Computed values

Crystal; Space group; Functional; Remark; Highest optical phonon frequency at Γ [1/cm]
Cu2CaSiS4; I-42m; r²SCAN; without LO-TO splitting; 515